Simulation summary

[r2SCAN on r2SCAN+rVV10 geometries] bare Co(0001) slab, reacted GeCl4 (split into Ge (on Co) and 4 × Cl (on Co)), coverage 1.19 per nm² (remark: other products may be lower): work function after adsorption = 5.02 eV
[r2SCAN on r2SCAN+rVV10 geometries] bare Ta(110) slab, intact adsorbed iPrOH, coverage 0.81 per nm² (remark: at best metastable, as a reacted form is lower): work function after adsorption = 3.91 eV
[r2SCAN on r2SCAN+rVV10 geometries] bare Cu(111), reacted SbI3 (split into Sb (on Cu) and 3 × I (on Cu)), coverage 1.14 per nm² (remark: other products may be lower): work function after adsorption = 4.73 eV
[r2SCAN on r2SCAN+rVV10 geometries] bare Pt(111) slab, adsorbed product of the step WCl4* → WCl3* + Cl* (earlier: WCl5 dissociates at its bond to Cl), coverage 0.94 per nm² (remark: the program warned about the relaxation's electronic state; the product may have lower forms): work function after adsorption = 5.45 eV
[r2SCAN on r2SCAN+rVV10 geometries] bare W(110), reacted Mo(NtBu)2(NMe2)2 (split into C10H24MoN3 (on W) and C2H6N (on W)), coverage 0.67 per nm² (remark: other products may be lower): work function after adsorption = 3.38 eV
[r2SCAN on r2SCAN+rVV10 geometries] bare Al(111) slab, intact adsorbed WF6, coverage 0.91 per nm² (remark: partly dissociated, with a bond stretched by over 18%; at best metastable, as a reacted form is lower): work function after adsorption = 5.14 eV